Computed values

Ag1 Gd3 Mg5 (P-62m) was studied in DFT-PBE, where its maximum atomic magnetic moment μ$_{max}$ equals 7.15 μ_B, its magnetic polarization J equals 1.15 T, its absolute DOS spin polarization at E$_F$ equals 43 % and its min(E$_{non}$-FM) − E$_{FM}$ equals 25.3 meV per magnetic atom. Within r2SCAN+U, Fe2 Ge1 Ni3 O8 (R3m) is found to have a maximum atomic magnetic moment μ$_{max}$ of 3.94 μ_B, a magnetic polarization J of 0.49 T and a min(E$_{non}$-FM) − E$_{FM}$ of -128 meV per magnetic atom. Within DFT-r2SCAN, Cr1 Ni1 Se2 (P-3m1) is found to have a maximum atomic magnetic moment μ$_{max}$ of 3.21 μ_B, a magnetic polarization J of 0.34 T, an absolute DOS spin polarization at E$_F$ of 100 % and a min(E$_{non}$-FM) − E$_{FM}$ of 63 meV per magnetic atom. Ba3 Fe3 O12 Sr2 (P4/mmm) was studied in r2SCAN+U (remark: the magnetic order is undecided), where its maximum atomic magnetic moment μ$_{max}$ equals 3.69 μ_B, its magnetic polarization J equals 0.52 T, its absolute DOS spin polarization at E$_F$ equals 96 % and its min(E$_{non}$-FM) − E$_{FM}$ equals 1 meV per magnetic atom. Within DFT-PBEsol, Cu1 S4 V2 (F-43m) is found to have a maximum atomic magnetic moment μ$_{max}$ of 0.32 μ_B, a magnetic polarization J of 0.00 T and an absolute DOS spin polarization at E$_F$ of 0.0 %. Within DFT-HSE06, Mn2 O5 P1 (C2/c) is found to have a maximum atomic magnetic moment μ$_{max}$ of 4.24 μ_B, a magnetic polarization J of 0.00 T and a min(E$_{non}$-FM) − E$_{FM}$ of -58 meV per magnetic atom. Within DFT-PBE, Fe3GeH (Pm-3m) is found to have a maximum atomic magnetic moment μ$_{max}$ of 1.66 μ_B, a magnetic polarization J of 1.27 T, an absolute DOS spin polarization at E$_F$ of 76 % and a min(E$_{non}$-FM) − E$_{FM}$ of 22 meV per magnetic atom. Within DFT-r2SCAN, Ba4Cr3Ni5As8 (C2) is found to have a maximum atomic magnetic moment μ$_{max}$ of 2.79 μ_B, a magnetic polarization J of 0.00 T, an absolute DOS spin polarization at E$_F$ of 0.0 % and a min(E$_{non}$-FM) − E$_{FM}$ of -5 meV per magnetic atom. Within r2SCAN+U, O2 V1 (P2$_1$) is found to have a maximum atomic magnetic moment μ$_{max}$ of 0.96 μ_B, a magnetic polarization J of 0.40 T and a min(E$_{non}$-FM) − E$_{FM}$ of 17.3 meV per magnetic atom. Within DFT-r2SCAN, Fe1 I1 K2 O6 (R-3m) is found to have a maximum atomic magnetic moment μ$_{max}$ of 3.89 μ_B, a magnetic polarization J of 0.00 T and a min(E$_{non}$-FM) − E$_{FM}$ of -77 meV per magnetic atom. Within DFT-r2SCAN, Li4MnCrN4 (Pmmn) is found to have a maximum atomic magnetic moment μ$_{max}$ of 3.49 μ_B, a magnetic polarization J of 0.00 T and a min(E$_{non}$-FM) − E$_{FM}$ of -109 meV per magnetic atom. C2 Li1 Mn2 (I4/mmm) was studied in DFT-r2SCAN (remark: the magnetic order is undecided), where its maximum atomic magnetic moment μ$_{max}$ equals 1.58 μ_B, its magnetic polarization J equals 0.63 T, its absolute DOS spin polarization at E$_F$ equals 31 % and its min(E$_{non}$-FM) − E$_{FM}$ equals 4 meV per magnetic atom. Mn4 S8 Ta1 (P1) was studied in DFT-r2SCAN (remark: the magnetic order is undecided), where its maximum atomic magnetic moment μ$_{max}$ equals 4.07 μ_B, its magnetic polarization J equals 0.41 T, its absolute DOS spin polarization at E$_F$ equals 74 % and its min(E$_{non}$-FM) − E$_{FM}$ equals -18.6 meV per magnetic atom. Bi2 Eu1 Li2 Sr1 (P-3m1) was studied in DFT-r2SCAN (remark: the magnetic order is undecided), where its maximum atomic magnetic moment μ$_{max}$ equals 6.96 μ_B, its magnetic polarization J equals 0.00 T and its min(E$_{non}$-FM) − E$_{FM}$ equals 0.0 meV per magnetic atom. Within DFT-r2SCAN, Co1 Ir1 Mn1 Si1 (P4$_2$/mmc) is found to have a maximum atomic magnetic moment μ$_{max}$ of 3.47 μ_B, a magnetic polarization J of 1.18 T, an absolute DOS spin polarization at E$_F$ of 100 % and a min(E$_{non}$-FM) − E$_{FM}$ of 152 meV per magnetic atom. Within DFT-r2SCAN, Cr2 Mo1 O6 (P4$_2$/mnm) is found to have a maximum atomic magnetic moment μ$_{max}$ of 2.30 μ_B, a magnetic polarization J of 0.00 T and a min(E$_{non}$-FM) − E$_{FM}$ of -30 meV per magnetic atom.